Within PET-MAD-S 1.6 (machine-learned potential), the La-Ga-Al-Sn compound La<sub>2</sub>GaAl<sub>2</sub>Sn (P-6m2) (P-6m2 order with 62% unlike pairs) is found to have a relative energy vs. the P-6m2 ordering with 25% heteroatomic pairs of -19.13 meV per atom.